DFT results

HISS predicts that neutral V_H in portlandite (CaH2O2) (45-atom cell) (remark: doubtful) has a calculated largest energy gap near the Fermi level of 4.475 eV. vdW-DF2 gives TaTiRu2Ni2Pt2 (Cmmm) a calculated band gap of 0.00 eV. r²SCAN+SOC gives the NbCuTe2(010) surface (#11) (5.7 Å film) an ionization potential (IP) of 4.64 eV. DFT (r2SCAN) gives Ir3RhSi4 (#6) a N(E) within ~0.4 eV of E_F of 0.355 states/eV per atom. hybrid DFT (HSE06) predicts that the Ti2Ge(101) surface (#140) (7.8 Å film) has a N(E) within ~0.2 eV of E_F of 0.470 states/eV per atom. DFT-PBEsol gives Ba2Ca2P2O (#139) a c44 of 23.81 GPa, a largest normal-mode wavenumber at the simulation cell's Brillouin-zone center of 364.5 cm⁻¹, a polycrystalline Poisson's ratio ν (Hill average) of 0.234, a v_L (polycrystal) of 4.916 km s⁻¹, a shear sound speed (polycrystalline) of 2.898 km s⁻¹ and a θ_D from the mean sound velocity of 327.2 K. DFT (r2SCAN) gives B on the Zn site (site 2 of 3) in orthorhombic Cd1 S1 Se1 Zn1 (Pmm2, orthorhombic) (1 in 6) a substitutional energy of 3.43 eV. DFT-PBEsol gives CsKNaI3 (#12) a directionally averaged hole effective mass (harmonic mean) of 1.061 mₑ and a formation energy referenced to the P-3m1 phases of CsK2I3 and CsNa2I3 of 9.433 meV per atom. DFT (r2SCAN) gives O_N (site 4 of 7) in Hf4Zr2TiN7 (#160) (4.76% O) a unit cell dimension a of 3.187 Å, a cell parameter along the c axis of 54.76 Å, a ⟨d⟩ from the doped site to its 6 NNs of 2.357 Å and a relative variation of the volume per atom of 0.121 %. DFT-PBEsol gives ordered In0.375Ga0.625P (#38) a calculated largest energy gap near the Fermi level of 1.074 eV and a calculated energy separation between the highest filled and lowest empty states of 1.074 eV. PBEsol+D3(BJ) gives the TeSe(010) surface (#19) (6.6 Å film) an EA of 3.96 eV. DFT (LDA) predicts that neutral v_V in VIr7 (#225) (32-atom cell, Ir-rich) (remark: doubtful: it includes the strain energy of another functional's geometry) has a defect formation enthalpy ΔH_f of 2.23 eV. DFT (r2SCAN) predicts that In substituting for Hg in AgCuHgGeSe4 (I-4) (1 in 4) has a unit cell dimension a of 5.956 Å, a cell parameter along the c axis of 11.28 Å, a ⟨d⟩ from the doped site to its 4 NNs of 2.678 Å and a relative variation of the volume per atom of 0.706 %. DFT-PBEsol predicts that neutral C_i in GdPd2O4 (#88) (28-atom cell) has a displacement d_max of the most displaced host atom of 1.024 Å. hybrid DFT (HSE06) gives ordered ZrSb0.5P0.5 (#194) (remark: doubtful: it includes the strain energy of another functional's geometry) an E_f of -1.32 eV/atom. DFT (r2SCAN) gives the RbAgH2Br4(010) surface (#23) (8.1 Å film) a calculated band gap of 3.68 eV. hybrid DFT (HSE06) predicts that the AgHg2AlSe4(100) surface (#121) (12.0 Å film) has a surface energy γ of 0.28 J m⁻². HISS predicts that the Y2Cu2O5(010) surface (#12) (7.8 Å film) (remark: doubtful: this k-mesh is coarse for a metal) has an ionization potential (IP) of 4.98 eV. DFT (LDA) gives the ordered LiTe0.5S1.5(001) surface (#14) (7.7 Å film) (remark: doubtful: it includes the strain energy of another functional's geometry) a surface energy γ of 0.46 J m⁻². PET-OMAD-S (machine-learned potential) gives ordered BaSe0.75Te0.25 (#139) a bulk modulus K of 36 GPa. hybrid DFT (HSE06) predicts that the AgCuAl2Se4(100) surface (#121) (11.2 Å film) has a surface energy γ of 0.90 J m⁻². DFT (LDA) gives Ba4Mg2AsO5 (#1) (middle pair) (remark: doubtful: it includes the strain energy of another functional's geometry) an E_int of the pair (< 0 for attraction) of -2.426 eV. r²SCAN+SOC gives HfIrSn (#216) (remark: doubtful: it includes the strain energy of another functional's geometry) an E_f of -0.79 eV/atom. hybrid DFT (HSE06) predicts that the Ca2AsI(11-20) surface (#166) (6.5 Å film) has a calculated min. direct gap of 1.368 eV.